1. Ga2AlAsSb2 (space group I-4m2, no. 119): WC (remark: doubtful: it includes the strain energy of another functional's geometry) formation energy 0.00 eV atom⁻¹
2. CsLi2Bi (space group Pmmn, no. 59): WC V/N 32.9 Å^3/atom
3. B2 NiAl (space group Pm-3m), +3% shear strain between [110] and [001]: PBEsol+DMFT calculated band-gap energy 0.00 eV [measured: unstrained NiAl (CsCl structure, Pm-3m): band gap = 0 eV (metallic, no gap)]
4. HfRu2Sb2 (space group I4/mmm, no. 139): HSE06 hybrid DFT D(E) averaged from about 0.2 eV below to about 0.2 eV above EF 0.360 states/eV per atom
5. LaMn2AlGaC (space group P4mm): PBEsol+DMFT maximum PM-phase persistent d-shell moment 0.878 μ_B, instantaneous d-shell moment (maximum over sites) 2.101 μ_B, quasiparticle mass renormalization 2.109
6. SrBePH (space group P3m1, no. 156): HSEsol (remark: without LO-TO splitting) highest phonon wavenumber at q = 0 (without LO–TO splitting) 1463 cm⁻¹
7. CuAgAl2C2O2Cl8 (space group P1, no. 1): r2SCAN+D3(BJ) mean shortest distance from Ag to any other atom 2.052 Å
8. Pd2Zn3 (space group P-3m1, no. 164): optB88-vdW formation energy -0.38 eV atom⁻¹